First-principles data

CaTi2O5 [C2, No. 5]
functional: r2SCAN shifted to the HSE06 gap
RI (long-wavelength limit): 2.14
high-frequency relative permittivity: 4.57
refractive index at 589 nm: 2.21
long-wavelength birefringence: 0.072
optical birefringence at 589 nm: 0.090
ν_d: 24